Simulation summary

Ca5Cd2O7 (R-3m) by r²SCAN+rVV10 -> shear modulus μ 70 GPa, elastic modulus 178 GPa